compound & space group & theory & mean atoms-in-molecules (AIM) charge on Na [e] & mean atoms-in-molecules (AIM) charge on Bi [e] & mean atoms-in-molecules (AIM) charge on Ac [e] & mean atoms-in-molecules (AIM) charge on F [e] \\
\hline
Na$_{2}$BiAcF$_{8}$ & Pmmm, orthorhombic & r2SCAN & 0.92 & 2.27 & 2.47 & -0.82 \\